Computed values

Formula  Case  Method  Remark  Result
gas-phase reaction HfCl3(NEtMe) → HfCl2(NEtMe) + Cl  -  a collision-limit estimate on r²SCAN-D4//PBE0-D3(BJ)  not checked against measurements  log10 of an upper bound on the high-pressure rate constant in s⁻¹ (200 °C) -39.8; log10 of an upper bound on the high-pressure rate constant in s⁻¹ (300 °C) -29.9; log10 of an upper bound on the high-pressure rate constant in s⁻¹ (400 °C) -23.0
an isolated pair of neutral H and Ne atoms  lowest electronic state found, relative to the separate atoms  scalar-relativistic LDA  not checked against measurements  interaction energy (2 Å apart) 0.049 eV; interaction energy (2.2 Å apart) 0.002 eV; interaction energy (2.4 Å apart) -0.016 eV
substitutional Mg at the Ir site 0.6 Å below the Si-terminated IrSi(011) surface  axes b < a < c, Mg relaxes off the site  rev-vdW-DF2  this method missed its lab check on pure metals  substitution energy (Mg taken from solid Mg, Ir returned to solid Ir) -0.04 eV; segregation energy (from the like site 3.5 Å deep, negative if this site is favored) -0.55 eV
gas-phase protolysis Pt(CH3)2(cod) + CH3OH → Pt(CH3O)(CH3)(cod) + CH4  cod: 1,5-cyclooctadiene  transition-state theory with Eckart tunneling on ωB97M-V//ωB97X-D3(BJ)  this method missed its lab check on rates  log10 of the rate constant in cm³ molecule⁻¹ s⁻¹ (100 °C, high-pressure limit) -32.4; log10 of the rate constant in cm³ molecule⁻¹ s⁻¹ (200 °C, high-pressure limit) -28.8; log10 of the rate constant in cm³ molecule⁻¹ s⁻¹ (300 °C, high-pressure limit) -26.4; log10 of the rate constant in cm³ molecule⁻¹ s⁻¹ (400 °C, high-pressure limit) -24.7
aqueous [Si(C6H6O7)(OH)3]⁻  trigonal bipyramidal, singlet, ligand bound by 1 alcohol O and 1 carboxyl O, protonated at carboxyl O ×2; ligand, in any protonation state: citrate  ωB97M-V/SMD//B3LYP-D4 with 12 explicit outer waters  -  total intrinsic atomic orbital charge on the outer waters -0.11 e
MeCpH adsorbed on Ru(0001)  MeCpH: 1-methylcyclopentadiene  detailed balance with unit sticking on rev-vdW-DF2  this method missed its lab check on binding energies  log10 of the desorption rate constant in s⁻¹ (200 °C) -6.9; log10 of the desorption rate constant in s⁻¹ (300 °C) -2.5; log10 of the desorption rate constant in s⁻¹ (400 °C) 0.6
(110) MgF₂  reaction MgH2* → Mg vacancy + MgH2(g) at a top Mg atom (originally bonded to 5 F), 1.58 nm² cell  RPBE//r²SCAN+rVV10  not checked against measurements  desorption energy of the etch product 3.21 eV
amorphous SiO₂ surface with an OH density of 4.1 nm⁻²  reaction O-H* + Hf(MeCp)2Me(OMe) → O-Hf(MeCp)2Me* + MeOH (Hf(MeCp)2Me(OMe) = methoxo(methyl)bis(methylcyclopentadienyl)hafnium), 1.45 nm² cell, gas at 10 Pa  transition-state theory on ωB97M-V//r²SCAN+rVV10  r2SCAN+rVV10 missed its lab check on sticking probabilities; one patch of a glass that a learned potential made; the reference surface relaxed to a lower form; the slab has a lower form  log10 of the net rate per site in s⁻¹, ignoring competing reactions (150 °C) 2.5; log10 of the net rate per site in s⁻¹, ignoring competing reactions (250 °C) 2.9; log10 of the net rate per site in s⁻¹, ignoring competing reactions (350 °C) 1.7; log10 of the net rate per site in s⁻¹, ignoring competing reactions (450 °C) 0.8